Calculated properties

formula & symmetry & functional & calculated density [g/cm^3] & experiment \\
\hline
Nb2CuO6 & I222 & r2SCAN+U & 5.36 & Nb2CuO6 (phase not stated): density 5.6 g/cm³ \\